Calculated properties

* RuFe2Mn3As3 in Amm2, orthorhombic: DFT-LDA (remark: doubtful: it includes the strain energy of another functional's geometry) mixing energy relative to MnFeAs and MnRuAs in the P-62m structure 5.055 meV/atom